1. trigonal LaZnAs (P3m1), constrained to the LaAuAs lattice: vdW-DF-C09 density of states within about 0.2 eV of the Fermi energy 0.276 states/eV per atom, Fermi-surface average of v<sub>F</sub> 3.017 10⁵ m/s
2. Ti2VC3 (Immm): HSE (remark: without LO-TO splitting) highest Γ-point phonon frequency 720 cm⁻¹
3. rock salt sodium fluoride, (111) biaxial strain, ε = +3%: HSE calculated smallest valence-to-conduction band gap at the same k-point 8.328 eV [experimental value: unstrained NaF (NaCl structure, Fm-3m): band gap 11.6 eV]
4. rhombohedral In<sub>2</sub>Sb<sub>2</sub>S<sub>3</sub>Te<sub>3</sub> (R-3m): r2SCAN+D3(BJ) min. optical phonon freq. at Γ (imag. as negative) -64.37 cm⁻¹
5. rhombohedral NaSbSSe (R3m): PET-OMAD-S (machine-learned potential) bulk modulus 39 GPa
6. Ge6SiC (P3m1), -1.5% biaxial strain in the (0001) plane: PET-OMAD-S (machine-learned potential) E<sub>strained</sub> − E<sub>unstrained</sub> 4.660 meV per atom, average in-plane stress (σ<sub>xx</sub> + σ<sub>yy</sub>)/2 (tensile > 0) -2.601 GPa
7. rhombohedral Si<sub>5</sub>GeP<sub>8</sub> (R-3m): HSE bulk modulus 112 GPa
8. tetragonal Sc<sub>3</sub>Zn<sub>2</sub>Cd (P4/mmm): SevenNet-0 (machine-learned potential) min. optical phonon freq. at Γ (imag. as negative) 61.24 cm⁻¹
9. triclinic In<sub>4</sub>S<sub>2</sub>Te<sub>3</sub>Se (P1): r²SCAN CBM effective mass 0.17 m_0
10. tetragonal GaAl<sub>2</sub>As<sub>2</sub>P (I-4m2): GGA-PBEsol static k value 12.3
11. monoclinic Ga<sub>3</sub>N<sub>2</sub>Sb (Cm): r2SCAN+SOC (remark: doubtful) density of states within about 0.4 eV of the Fermi energy 0.143 states/eV per atom
12. hexagonal SrRhP (P6<sub>3</sub>/mmc): GGA-PBEsol calculated E<sub>g</sub> 0.00 eV